gaseous Rh(thd), name: (2,2,6,6-tetramethyl-3,5-heptanedionato)rhodium by ωB97M-V//ωB97X-D3(BJ) (remark: a ground state's spin is unsure; spin-contaminated) => Rh 5s weight in the excess-electron MO of the relaxed anion 52 %, Rh 4d weight in the excess-electron MO of the relaxed anion 43 %, r_rms of the extra electron's orbital in the relaxed anion 2.1 angstrom